{"formula": "Ti2CN", "sg": "C2/m", "xc": "r²SCAN", "atomic volume [Å^3/atom]": 10}
{"formula": "NaYF4", "case": "(11-20) surface slab, around 8 Å thick, {110} surface in the parent cubic setting, substitutional Tl on the outermost Y sites", "xc": "GGA-PBEsol", "E_vac − E_VBM [eV]": 7.8}